First-principles data

w-BN (P6₃mc, No. 186) was studied in rVV10, where its bulk modulus B_0 equals 362 GPa. In the lab, it shows a bulk modulus of 400 GPa (wurtzite, 300 K). Within rigid-ion Morse (force field), SrMgO2 (Pnma) is found to have a bulk modulus B_0 of 72 GPa. rhombohedral PbMg₃Se₂Te₂ (R3m, No. 160) was studied in PET-MAD-S 1.6 (machine-learned potential), where its bulk modulus B_0 equals 51 GPa. InAlPSb (P3m1) was studied in PET-MAD-S 1.6 (machine-learned potential), where its bulk modulus B_0 equals 57 GPa.